Computed values

hexagonal MgRh6SiP3 [P-6m2, No. 187] by r²SCAN (remark: metallic, and in good metals electrons carry most of the heat) => ratio of bulk modulus to shear modulus 3.13, v_l 6.15 km/s, v_t 2.91 km/s, mean sound velocity v_m 3.27 km/s, Debye temp. 406 K, minimum lattice thermal conductivity κ_min 1.2 W m⁻¹ K⁻¹
monoclinic Y2Rh2Sn3 intermetallic [C2/m, No. 12] by r²SCAN (remark: metallic, and in good metals electrons carry most of the heat) => ratio of bulk modulus to shear modulus 2.34, v_l 4.57 km/s, v_t 2.38 km/s, mean sound velocity v_m 2.67 km/s, Debye temp. 285 K, minimum lattice thermal conductivity κ_min 0.67 W m⁻¹ K⁻¹
hexagonal tantalum sulfide (Ta5S8) [P63/mmc, No. 194] by r²SCAN (remark: metallic, and in good metals electrons carry most of the heat) => ratio of bulk modulus to shear modulus 1.45, v_l 4.98 km/s, v_t 2.99 km/s, mean sound velocity v_m 3.31 km/s, Debye temp. 372 K, minimum lattice thermal conductivity κ_min 0.87 W m⁻¹ K⁻¹
WCrAsO [P4/nmm] by r²SCAN (remark: metallic, and in good metals electrons carry most of the heat) => ratio of bulk modulus to shear modulus 2.92, v_l 4.69 km/s, v_t 2.27 km/s, mean sound velocity v_m 2.55 km/s, Debye temp. 293 K, minimum lattice thermal conductivity κ_min 0.76 W m⁻¹ K⁻¹